With LAK on r²SCAN geometries, we obtain for an O atom (bonded to 1 In, 2 Ga and 1 Zn; to 1 In and 2 Ga without the defect; 3.03 Å from the defect) at an O vacancy (charge +2; the missing O was bonded to 1 In and 2 Ga; nearest metals In at 2.5 Å, Ga at 2.6 Å, Ga at 2.8 Å, Zn at 3.3 Å and Zn at 3.3 Å) in low-density amorphous structure of InGaZnO4 at 4.75 grams per cubic centimetre (remark: such values missed their lab check; a learned potential made the glass) a nuclear quadrupole coupling constant C_Q of ¹⁷O of -3.60 MHz.